Simulation summary

| crystal | space group | case | functional | remark | result |
|---|---|---|---|---|---|
| WPb2 | P6222 | - | DFT-PBE | - | DOS within ~0.2 eV of E_F 0.619 states/eV per atom |
| PdAg2Cu3Sn2 | Pm | -2.4% uniaxial deformation along [100], cell otherwise fixed | DFT (LDA) | - | DOS within ~0.2 eV of E_F 0.296 states/eV per atom; uniaxial stress (tension positive) -4.778 GPa |
| NbH (niobium monohydride) | I4/mmm | biaxially strained by +1.5% in the (001) plane, cell otherwise fixed | DFT-PBEsol | - | DOS within ~0.2 eV of E_F 0.516 states/eV per atom; mean magnitude of the group velocity on the Fermi surface 4.872 10⁵ m/s; E(ε) − E(0) 5.286 meV atom⁻¹; average in-plane normal stress (+ tensile, − compressive) 6.085 GPa |
| Ir3Co7 | P3m1 | - | DFT-PBEsol | doubtful: the run may have ended in a false, metastable or unconverged electronic or spin state | DOS within ~0.2 eV of E_F 1.125 states/eV per atom; spin polarisation near the Fermi level -17.06 %; largest local magnetic moment (spin contribution) 1.752 μ_B |
| Nb6SiAs | Pm-3 | cell parameters taken from V6SiAs | WC | - | DOS within ~0.2 eV of E_F 0.808 states/eV per atom |
| PtPdSi | F-43m | uniaxial strain ε = +1.5% along [001] | DFT (LDA) | - | DOS within ~0.2 eV of E_F 0.397 states/eV per atom; mean magnitude of the group velocity on the Fermi surface 7.076 10⁵ m/s; E(ε) − E(0) -1.889 meV atom⁻¹; uniaxial stress (tension positive) -1.556 GPa |
| RuCoSi4 | R-3m | - | SCAN | - | DOS within ~0.2 eV of E_F 0.328 states/eV per atom |
| TaNi3Cu3Ga | Pmmm | - | DFT-PBEsol | - | DOS within ~0.2 eV of E_F 0.952 states/eV per atom |
| CoAgGa2 | Amm2 | - | DFT (LDA) | - | DOS within ~0.2 eV of E_F 0.492 states/eV per atom; mean magnitude of the group velocity on the Fermi surface 5.359 10⁵ m/s |
| YAg4In | F-43m | - | DFT (LDA) | doubtful | DOS within ~0.2 eV of E_F 0.076 states/eV per atom |
| WSnSi | Cmcm | - | DFT-PBEsol | doubtful | DOS within ~0.2 eV of E_F 0.143 states/eV per atom |
| PdMoTe4 | P2/m | cell parameters taken from PtMoTe4 | rSCAN | - | DOS within ~0.2 eV of E_F 0.669 states/eV per atom |
| auricupride (AuCu3) | - | - | WC | - | DOS within ~0.2 eV of E_F 0.280 states/eV per atom; mean magnitude of the group velocity on the Fermi surface 8.273 10⁵ m/s |
| PdNiGe2 | Pmn21 | - | DFT (r2SCAN) | - | DOS within ~0.2 eV of E_F 0.304 states/eV per atom |
| TaWMoP3 | P3m1 | - | DFT-PBEsol | doubtful: the k-mesh, or the interpolation on it, may be too coarse | DOS within ~0.2 eV of E_F 0.437 states/eV per atom |
| Cu4InBi | P-6m2 | - | DFT-PBEsol | - | DOS within ~0.2 eV of E_F 0.319 states/eV per atom |